| Compound | System | Functional | Remark | Thermodynamic transition level ε(+1/-1) relative to the 4H-SiC valence band maximum [eV] | +1/-1 transition level below the CBM of 4H-SiC [eV] | Trap energy ET − EV for the +1/-1 transition, with respect to the a-SiO₂ valence band [eV] | Depth of the (+1/-1) defect level below the conduction band edge of amorphous SiO₂ [eV] |
|---|---|---|---|---|---|---|---|
| interstitial H near the interface of nitrided SiO2 on 4H-SiC(11-20) | 3.8 Å deep in the amorphous SiO₂ measured from interface #2, number of bonds: 1 to N for charge +1 e, 1 to Si for charge -1 e | DFT-HSE06 | one site in one model; its depth differs with its charge; this method missed its lab check | 2.47 | 0.66 | 5.05 | 2.42 |